First-principles data

Calculations on NiWMoAl [No. 216] with SevenNet-l3i5 (machine-learned potential) yield a second-order elastic constant C11 of 171.8 GPa, a second-order elastic constant C12 of 187.5 GPa and a second-order elastic constant C44 of 3.86 GPa.

With rVV10, we obtain for CdSn3O4 [P4mm] (remark: doubtful: the cell is unstable against strain in DFT) a second-order elastic constant C11 of 67.80 GPa, a second-order elastic constant C12 of 67.86 GPa, a second-order elastic constant C13 of 15.83 GPa, a second-order elastic constant C33 of 27.72 GPa and a second-order elastic constant C44 of -35.23 GPa.

Calculations on InBAlN3 [P3m1] with PET-OMat-S (machine-learned potential) yield a second-order elastic constant C11 of -6080 GPa, a second-order elastic constant C12 of 6444 GPa, a second-order elastic constant C13 of 114.3 GPa, a second-order elastic constant C33 of 432.2 GPa and a second-order elastic constant C44 of -101.1 GPa.

With PET-OMat-S (machine-learned potential), we obtain for Ba2MnHgS4 [No. 123] a second-order elastic constant C11 of 64.81 GPa, a second-order elastic constant C12 of 19.14 GPa, a second-order elastic constant C13 of 12.06 GPa, a second-order elastic constant C33 of 52.09 GPa and a second-order elastic constant C44 of -4.35 GPa.

Calculations on Rb3LiO2 [Pn-3m] with MACE-MPA-0 (machine-learned potential) yield a second-order elastic constant C11 of 64.87 GPa, a second-order elastic constant C12 of 4.85 GPa and a second-order elastic constant C44 of -18.50 GPa.

Calculations on A-type Lu2O3 with CHGNet 0.3.0 (machine-learned potential) yield a second-order elastic constant C11 of 257.7 GPa, a second-order elastic constant C12 of 173.6 GPa, a second-order elastic constant C13 of 140.3 GPa, a second-order elastic constant C33 of 175.4 GPa and a second-order elastic constant C44 of 66.21 GPa.

With SevenNet-l3i5 (machine-learned potential), we obtain for PbZnSeTe [P3m1] a second-order elastic constant C11 of 48.06 GPa, a second-order elastic constant C12 of 20.93 GPa, a second-order elastic constant C13 of 19.21 GPa, a second-order elastic constant C33 of 54.35 GPa and a second-order elastic constant C44 of 0.00 GPa.

Calculations on In2O3 [No. 166] with GGA-PBEsol yield a second-order elastic constant C11 of 159.7 GPa, a second-order elastic constant C12 of 134.2 GPa, a second-order elastic constant C13 of -0.76 GPa, a second-order elastic constant C33 of 3.07 GPa and a second-order elastic constant C44 of -3.06 GPa.

With MACE-MPA-0 (machine-learned potential), we obtain for InPb [No. 221] a second-order elastic constant C11 of 34.07 GPa, a second-order elastic constant C12 of 36.71 GPa and a second-order elastic constant C44 of 10.26 GPa.

With SevenNet-l3i5 (machine-learned potential), we obtain for IrPd3Si4 [No. 99] a second-order elastic constant C11 of 172.3 GPa, a second-order elastic constant C12 of 195.1 GPa, a second-order elastic constant C13 of 162.1 GPa, a second-order elastic constant C33 of 249.9 GPa and a second-order elastic constant C44 of 47.21 GPa.

Calculations on β-Ti with GGA-PBEsol (remark: doubtful: the cell is unstable against strain in DFT) yield a second-order elastic constant C11 of 100.4 GPa, a second-order elastic constant C12 of 118.7 GPa and a second-order elastic constant C44 of 39.26 GPa.

With PET-OMAD-S (machine-learned potential), we obtain for AgLiSe [P4/mmm] a second-order elastic constant C11 of 39.76 GPa, a second-order elastic constant C12 of 16.36 GPa, a second-order elastic constant C13 of 11.21 GPa, a second-order elastic constant C33 of 207.2 GPa and a second-order elastic constant C44 of 0.21 GPa.

Calculations on ordered Ir2Si0.5Ge0.5 [No. 187] with MACE-MPA-0 (machine-learned potential) yield a second-order elastic constant C11 of 351.8 GPa, a second-order elastic constant C12 of 447.8 GPa, a second-order elastic constant C13 of 235.6 GPa, a second-order elastic constant C33 of 391.6 GPa and a second-order elastic constant C44 of 54.33 GPa.

With PET-MAD-S 1.6 (machine-learned potential), we obtain for K2Mg3Ga3 [R3m] a second-order elastic constant C11 of 32.25 GPa, a second-order elastic constant C12 of 22.91 GPa, a second-order elastic constant C13 of 25.32 GPa, a second-order elastic constant C33 of 32.99 GPa and a second-order elastic constant C44 of 7.56 GPa.

Calculations on ZnPbAl [No. 99] with SevenNet-0 (machine-learned potential) yield a second-order elastic constant C11 of 46.48 GPa, a second-order elastic constant C12 of 35.57 GPa, a second-order elastic constant C13 of 39.89 GPa, a second-order elastic constant C33 of 58.61 GPa and a second-order elastic constant C44 of -0.67 GPa.

Calculations on CaF2-type PtAl2 with EAM (force field) yield a second-order elastic constant C11 of 132.4 GPa, a second-order elastic constant C12 of 112.2 GPa and a second-order elastic constant C44 of -21.99 GPa.

With r²SCAN, we obtain for Ca2H3AsO6 [No. 189] (remark: doubtful: the cell is unstable against strain in DFT) a second-order elastic constant C11 of 104.0 GPa, a second-order elastic constant C12 of 84.26 GPa, a second-order elastic constant C13 of 31.62 GPa and a second-order elastic constant C33 of 111.0 GPa.

With SevenNet-l3i5 (machine-learned potential), we obtain for Mn2FeCo [P4/mmm] (remark: doubtful: it relaxed to a cell whose proportions differ from the given one's by over 8%) a second-order elastic constant C11 of 175.7 GPa, a second-order elastic constant C12 of 244.7 GPa, a second-order elastic constant C13 of 215.4 GPa, a second-order elastic constant C33 of 364.2 GPa and a second-order elastic constant C44 of 159.5 GPa.

With PET-OMat-S (machine-learned potential), we obtain for CsCl-type AuLi [No. 221] a second-order elastic constant C11 of 29.86 GPa, a second-order elastic constant C12 of 64.41 GPa and a second-order elastic constant C44 of 37.38 GPa.

With GGA-PBE, we obtain for ordered Ge0.5Sn0.5O2 [No. 115] (remark: doubtful: the cell is unstable against strain in DFT) a second-order elastic constant C11 of 181.2 GPa, a second-order elastic constant C12 of 266.0 GPa, a second-order elastic constant C13 of 79.72 GPa, a second-order elastic constant C33 of 106.4 GPa and a second-order elastic constant C44 of -31.68 GPa.

With MACE-MPA-0 (machine-learned potential), we obtain for GdScO3 [P3m1] a second-order elastic constant C11 of 222.0 GPa, a second-order elastic constant C12 of 142.8 GPa, a second-order elastic constant C13 of 92.65 GPa, a second-order elastic constant C33 of 162.0 GPa and a second-order elastic constant C44 of 70.05 GPa.

With GGA-PBEsol, we obtain for Re2Pb [No. 139] (remark: doubtful: the cell is unstable against strain in DFT) a second-order elastic constant C11 of 312.4 GPa, a second-order elastic constant C12 of 87.16 GPa, a second-order elastic constant C13 of 48.31 GPa, a second-order elastic constant C33 of 151.6 GPa and a second-order elastic constant C44 of -45.14 GPa.

Calculations on RuSi2 [No. 225] with SevenNet-l3i5 (machine-learned potential) (remark: doubtful: the cell is unstable against strain in DFT) yield a second-order elastic constant C11 of 124.3 GPa, a second-order elastic constant C12 of 176.5 GPa and a second-order elastic constant C44 of -203.8 GPa.

With PET-OMat-S (machine-learned potential), we obtain for TaWCu6 [No. 123] a second-order elastic constant C11 of 283.8 GPa, a second-order elastic constant C12 of 31.41 GPa, a second-order elastic constant C13 of 129.7 GPa, a second-order elastic constant C33 of 294.1 GPa and a second-order elastic constant C44 of 76.76 GPa.